DFT results

Sb2VMoO8 (space group Pc)
functional: r²SCAN
calculated gap between occupied and unoccupied bands at the sampled k-points (may overestimate the band gap, reported as 0 below 0.1 eV): 0.61 eV

cobalt zinc oxide (CoZn<sub>4</sub>O<sub>5</sub>) (space group #156)
functional: PBE+U
calculated gap between occupied and unoccupied bands at the sampled k-points (may overestimate the band gap, reported as 0 below 0.1 eV): 0.32 eV

Li2Pr2Cr3O10 (space group C2/m)
functional: r²SCAN
remark: 4f levels left out
calculated gap between occupied and unoccupied bands at the sampled k-points (may overestimate the band gap, reported as 0 below 0.1 eV): 0.00 eV

ErFe4Sn12 (space group Im-3)
functional: GGA-PBE
remark: 4f levels left out
calculated gap between occupied and unoccupied bands at the sampled k-points (may overestimate the band gap, reported as 0 below 0.1 eV): 0.00 eV

strontium cobalt boride (Sr<sub>3</sub>Co<sub>11</sub>B<sub>4</sub>) (space group #191)
functional: GGA-PBE
calculated gap between occupied and unoccupied bands at the sampled k-points (may overestimate the band gap, reported as 0 below 0.1 eV): 0.00 eV

Ba2NdFe3O7 (space group Fmmm)
functional: PBE+U
remark: 4f levels left out
calculated gap between occupied and unoccupied bands at the sampled k-points (may overestimate the band gap, reported as 0 below 0.1 eV): 1.26 eV

CoCa<sub>2</sub>O<sub>3</sub>F (space group #67)
functional: PBE+U
calculated gap between occupied and unoccupied bands at the sampled k-points (may overestimate the band gap, reported as 0 below 0.1 eV): 0.69 eV

praseodymium nickel germanide (PrNi<sub>4</sub>Ge<sub>2</sub>) (space group #136)
functional: GGA-PBE
remark: 4f levels left out
calculated gap between occupied and unoccupied bands at the sampled k-points (may overestimate the band gap, reported as 0 below 0.1 eV): 0.00 eV

MnSO4 (space group Cmcm)
functional: PBE+U
calculated gap between occupied and unoccupied bands at the sampled k-points (may overestimate the band gap, reported as 0 below 0.1 eV): 4.05 eV

vanadium rhodium oxide (V<sub>2</sub>RhO<sub>5</sub>) (space group #63)
functional: r²SCAN
calculated gap between occupied and unoccupied bands at the sampled k-points (may overestimate the band gap, reported as 0 below 0.1 eV): 0.00 eV

CrKAsO<sub>4</sub> (space group #33)
functional: r²SCAN
calculated gap between occupied and unoccupied bands at the sampled k-points (may overestimate the band gap, reported as 0 below 0.1 eV): 1.60 eV

lithium cobalt osmium oxide (LiCoOsO<sub>4</sub>) (space group #91)
functional: PBE+U
calculated gap between occupied and unoccupied bands at the sampled k-points (may overestimate the band gap, reported as 0 below 0.1 eV): 0.00 eV